| compound | symmetry | case | method | remark | result |
|---|---|---|---|---|---|
| TiN (100), bare | - | reaction SiMe3(NHSiMe3) → C6H18NSi2* + H* (by C-H scission, with the H going to the surface's N; SiMe3(NHSiMe3) = hexamethyldisilazane), 1.16 nm² cell, gas at 10 Pa | transition-state theory on r2SCAN+rVV10 | this method missed its lab check on sticking probabilities; with estimated vibrations | log10 of the prefactor of the reaction from the adsorbed state in s⁻¹ (250 °C) 11.4; log10 of the rate constant of the reaction from the adsorbed state in s⁻¹ (250 °C) 1.9 |
| interstitial oxygen in amorphous indium gallium oxide (In:Ga = 1:1) | - | at a site where it rests at charge 0 as a peroxide ion, with O bonded to Ga at 1.89 Å, In at 2.21 Å, and O bonded to In at 2.15 Å, Ga at 2.27 Å, In at 2.37 Å | HISS | a learned potential made the glass; not checked against measurements, and a related check on crystals missed; a single hole may be bound too weakly; one site in one model | effective correlation energy U -0.09 eV |
| Si(111) capped by a monolayer of H, one on each topmost Si | - | etch step (*Si)Si(OH)3 + HF(g) → *SiH + SiF(OH)3(g) (HF breaking the last Si-Si back bond; once the site has reacted with 2 H2O), 1.15 nm² cell | transition-state theory on rev-vdW-DF2//r2SCAN+rVV10 | r2SCAN+rVV10 missed its lab check on barriers | log10 of the rate of crossing the barrier in s⁻¹ (from the gas at 1 Torr, per free site, 25 °C) -14.8; log10 of the rate of crossing the barrier in s⁻¹ (from the gas at 1 Torr, per free site, 250 °C) -7.5; log10 of the rate of crossing the barrier in s⁻¹ (from the gas at 1 Torr, per free site, 600 °C) -3.5; log10 of the rate constant of crossing the barrier in s⁻¹ (from the adsorbed state, 25 °C) -12.5; log10 of the rate constant of crossing the barrier in s⁻¹ (from the adsorbed state, 250 °C) -1.9; log10 of the rate constant of crossing the barrier in s⁻¹ (from the adsorbed state, 600 °C) 3.8 |
| cubic Y<sub>2</sub>O<sub>3</sub> | Ia-3 | Va<sub>O</sub>–Va<sub>O</sub> pair, charge -1, spin 1/2, about C2 symmetry, nucleus: Y with 5 O at 2.23 to 2.33 Å, 3.56 Å from the atom with the most spin, mean of 2 alike | DFT-HSE06 | - | net spin on the atom (in its Voronoi cell) -0.005 electrons; net s spin on the atom (in its PAW sphere) -0.001 electrons; net p spin on the atom (in its PAW sphere) -0.002 electrons; net d spin on the atom (in its PAW sphere) -0.001 electrons |
| the gas-phase dissociation Ru(CO)(PMe3) → Ru(CO) + PMe3 | - | - | PBE0-D3(BJ)//ωB97X-D3(BJ) | not checked against measurements; a ground state's spin is unsure | bond dissociation energy at 0 K 1.79 eV |
| (benzene)(1,3-cyclohexadiene)ruthenium adsorbed on hydroxylated monoclinic ZrO2(-111), with 4.5 bridging OH per nm² | - | coverage 0.75 per nm², intact | HSE06-D3//r2SCAN+rVV10 | not checked against measurements | adsorption energy (negative if bound) -1.17 eV |
| gaseous BH2(OSiMe3) | - | name: (trimethylsiloxy)borane | ωB97M-V//ωB97X-D3(BJ) | - | change in the cation's energy on relaxing from the neutral's geometry -0.69 eV |
| one Na adatom on free-standing graphene with an alternating N,O rim-substituted divacancy (4 substituted sites) | - | - | rev-vdW-DF2 on r2SCAN+rVV10 geometries | the same calculation in r2SCAN+rVV10 missed its lab check | binding energy (at its deepest site, against the free atom, positive if bound) 2.44 eV; energy relative to the free atom (at the transition state for passing through) -1.32 eV; energy relative to an adatom on the pristine sheet (at its deepest site) -1.73 eV; energy relative to an adatom on the pristine sheet (at the transition state for passing through) -0.61 eV |
| gaseous FeBr(CO)3 | - | name: bromotricarbonyliron | ωB97M-V without VV10//ωB97X-D3(BJ) | a ground state's spin is unsure | dipole moment 3.17 D |
| cubic TiSrO<sub>3</sub> | Pm-3m | Mo<sub>i</sub> defect | DD-RSH-CAM | - | distance from the Mo atom to its nearest neighbour, O (charge +6) 1.74 Å; distance from the Mo atom to its nearest neighbour, O (charge +5) 1.82 Å; distance from the Mo atom to its nearest neighbour, O (charge +4) 1.90 Å; distance from the Mo atom to its nearest neighbour, O (charge +2) 2.04 Å; distance from the Mo atom to its nearest neighbour, O (charge +1) 2.08 Å; distance from the Mo atom to its nearest neighbour, O (charge 0) 2.10 Å |
| fragmentation of surface-bound Ru(CH<sub>3</sub>NC(CH<sub>3</sub>)NCH<sub>2</sub>) into adsorbed atomic ruthenium and adsorbed CH<sub>3</sub>NC(CH<sub>3</sub>)NCH<sub>2</sub> on the aluminum-terminated RuAl(100) facet | - | - | RPBE//rev-vdW-DF2 | this method puts whole depositions too far uphill | reaction energy (each species adsorbed separately) -0.06 eV |
| pristine W(110) | - | C atom (bonded to H and 2 N) of intact adsorbed 1,2,4-triazole, coverage 0.88 per nm² | r2SCAN on r2SCAN+rVV10 geometries | - | Bader charge of C (ground state) 0.77 e; Bader charge of C (with the core hole, counting its charge) -0.45 e; adsorbate's gain of Bader electrons with the core hole (which overstates the charge transfer) 0.88 |
| B–F bond cleavage in [B(OH)F<sub>2</sub>-F]⁻ by OH⁻ in aqueous solution | - | 3 further explicit waters, etchant at 1 mol/L, dissociative path | PBE0-D3(BJ)/SMD//B3LYP-D4 | this method missed its lab check; continuum solvation is poor at so high a charge | Gibbs energy of the reactant complex relative to the separated reactants (25 °C) 32.6 kJ/mol; Gibbs energy of the first transition state relative to the separated reactants (B-F breaks, 25 °C) 84.3 kJ/mol; Gibbs energy of the intermediate relative to the separated reactants (with the bond broken and nothing in its place, 25 °C) 64.5 kJ/mol; Gibbs energy of the second transition state relative to the separated reactants (B-O forms, 25 °C) 86.1 kJ/mol; Gibbs energy of the product complex relative to the separated reactants (25 °C) -2.7 kJ/mol |
| InP (F-43m) with a substitutional carbon concentration of 1.2×10²¹ cm⁻³ (6.25% of the phosphorus sublattice) | - | periodic array of neutral dopants, at the undoped r2SCAN+rVV10 lattice, no spin-orbit coupling | TASK on r2SCAN geometries | not checked against measurements | shift of the valence band edge on doping (aligned at the host's cores) 0.088 eV; spectral weight kept by the valence band edge 98 %; share of the valence band edge on C 5.4 %; shift of the conduction band edge on doping (aligned at the host's cores) -0.174 eV; spectral weight kept by the conduction band edge 94 %; share of the conduction band edge on C 5.4 % |
| V_O in a-In-Ga-Zn-O (In:Ga:Zn = 2:1:2) | - | mean over O sites bonded to 3 In + 1 Zn | DFT-r2SCAN | a learned potential made the glass; not checked against measurements | energy relative to the average O site (charge +2) 0.04 eV |
| gas-phase dissociation ZnMeCl → ZnCl + CH3 | - | - | PBE0-D3(BJ)//ωB97X-D3(BJ) | not checked against measurements | bond dissociation energy at 0 K 3.10 eV |